Simulation summary

LiGaAs₄ [P2₁/c, no. 14], gap: G0W0, wavelength: 589, thickness: 30 by r2SCAN+rVV10 with independent particles and G0W0's gap → polarization anisotropy of the absorption onset 0.08 eV, absorption coefficient at 589 nm 1.77 per μm, maximum theoretical power conversion efficiency (PCE) of a solar absorber layer 30 nm thick 7.3 %, independent-particle electronic dielectric constant 9.05